{"formula": "Au6Ce2SrGe6", "sg": "Fmmm, no. 69", "xc": "PBEsol", "remark": "doubtful: the cell and its end members may not have kept one structure", "enthalpy of mixing ΔH_mix from the I4/mmm end members CeAu2Ge2 and SrAu2Ge2 [meV per atom]": 3.743}